Simulation summary

At the HSE06 level, a regular Si–N bond near the nitrided SiO2/Si(110) interface (0.2 Å into the amorphous SiO2 from interface 1, total charge 0, reaction: Si-N + H2 → Si-H + H-N) (remark: one path at one site in one model; may include a change elsewhere in the stack; not checked against measurements) shows an E_a (forward) of 1.07 eV, a reverse reaction barrier of 1.89 eV and a ΔE = E_final − E_initial of -0.81 eV.
At the RPBE level, a C dangling bond with three Si back bonds near the interface of SiO2 on 4H-SiC{0001} polar faces (0.8 Å into the 4H-SiC from interface 2, the C face, (000-1), of 4H-SiC against SiO2, total charge 0, reaction: C• + H2S → C-SH + H) (remark: one path at one site in one model; the bonds that change differ from those named; not checked against measurements) shows an E_a (forward) of 2.28 eV.
At the HSE06 level, a threefold-coordinated Si atom bonded to one Ge, one O and one Si near the interface of SiO2 with Si0.5Ge0.5(001) pseudomorphically strained to Si (0.7 Å into the Si0.5Ge0.5 from interface 2, total charge 0, reaction: Si-H + H2O → Si-OH + H2) (remark: one path at one site in one model; the bonds that change differ from those named; an end point may not be fully relaxed; not checked against measurements) shows an E_a (forward) of 1.63 eV, a reverse reaction barrier of 1.48 eV and a ΔE = E_final − E_initial of 0.16 eV.
According to r2SCAN+rVV10, a Si dangling bond back-bonded to three O atoms near the interface of SiO2 on Si0.75Ge0.25(001) strained to Si (3.6 Å into the amorphous SiO2 from interface 2, total charge 0, reaction: Si-H + NH3 → Si-NH2 + H2) (remark: one path at one site in one model; the reactants have a lower arrangement; not checked against measurements) has an E_a (forward) of 1.38 eV.